Simulation summary

1. monoclinic hafnium dioxide, Ru interstitial defect (Ru<sub>i</sub>), charge 0, atom: Hf with 7 O at 2.13 to 2.26 Å and 1 Ru at 2.46 Å, 2.5 Å from the defect: r2SCAN ΔSCF (remark: such values missed their lab check, which had only other elements; the frozen core may make Hf's shifts 10 to 20% too large; less sure, as charge may have moved towards the hole) ΔE<sub>B</sub>(Hf 4f) relative to the perfect crystal -0.70 eV, final-state contribution to the Hf 4f core-level shift relative to the perfect crystal -0.42 eV
2. a-HfO<sub>2</sub> on a-SiO<sub>2</sub>, Hf atom (bonded to 5 O at 1.93 to 2.13 Å; 2.0 Å from the defect's centre; 1.3 Å into the amorphous HfO2 from the interface) at an O vacancy (charge +2; 0.3 Å into the amorphous HfO2 from the interface) in a stack: HSE06 ΔSCF (remark: atoms' shifts narrowly missed their lab check; one small model of the interface; includes a wider rearrangement of the stack; atoms move off their sites; the frozen core made Hf's shifts 21% too large in test molecules) Hf 4f binding energy shift relative to the average inside the defect-free amorphous HfO<sub>2</sub> 0.95 eV